DFT results

Task: estimate the r2SCAN+U+rVV10 result for Br4KMnNa (space group #11).
Answer: m*_DOS (electrons) 0.41 mₑ, N_C (300 K) 6.6e+18 per cm³, E(next same-spin CB) − E(lowest CB) 0.18 eV, effective hole mass 1.6 mₑ, hole DOS mass m_dh 4.2 mₑ and effective density of states for holes at T = 300 K 2.2e+20 per cm³

Task: estimate the r2SCAN+rVV10 result for AgHgIS (space group #51).
Answer: hole effective mass along b 0.86 mₑ, effective mass of holes in the a direction 1.6 mₑ and hole effective mass along the c axis 4.9 mₑ